DFT results

formula	case	method	remark	log10 k$_{fwd}$ (k$_{fwd}$ in s⁻¹, adsorbed reactant) at 250 °C
a-SiO$_2$ surface terminated by 4.1 Si-CH$_3$ nm⁻²	reaction MoOCl4 → MoOCl3* + Cl* (opening one of the surface's Si-O bonds), 1.45 nm² cell, gas at 10 Pa	transition-state theory on optB88-vdW//r2SCAN+rVV10	r2SCAN+rVV10 missed its lab check on sticking probabilities; a higher saddle may lie on the way; may include the release of crowding strain; one patch of a glass that a learned potential made; the slab may have a lower form; with estimated vibrations	-1.3